{"formula": "W substituting for Si at the coincidence interface of C54 TiSi2(001) with bcc Ta(110)", "case": "one solute atom every 1.18 nm², tantalum strained 1.6% and 0.2% to fit a 6:15 ratio of surface cells at 10.7° rotation, in the setting with a shortest and c longest", "xc": "RPBE", "remark": "the same calculation in r2SCAN missed its lab check; an idealized interface, with no sites tried inside the Ta; the conductor would break within itself first", "Rice-Wang change in the work of separation per solute atom (negative if embrittling) (solute on the TiSi2 fracture surface) [eV]": 0.28}
{"formula": "cubic nickel monoaluminide", "sg": "Pm-3m", "case": "free-standing [111] nanowire (d = 1.92 nm), wire stoichiometry Al61Ni61, 122 atoms in the 1D unit cell, temperature 300 K, axial current flow", "xc": "PBEsol on rescaled r²SCAN geometries", "remark": "not checked against measurements", "ballistic conductance (Fermi level shifted by -0.2 eV) [G₀]": 27.7, "ballistic conductance (Fermi level shifted by -0.1 eV) [G₀]": 24.6, "ballistic conductance (Fermi level shifted by +0.1 eV) [G₀]": 28.9, "ballistic conductance (Fermi level shifted by +0.2 eV) [G₀]": 29.5}